## Ga2SbBi (P-4m2), neutral Sb-on-Bi antisite, 32-atom cell, from the pure elements
LDA results
remark: doubtful: it includes the strain energy of another functional's geometry
formation energy E_f: -0.24 eV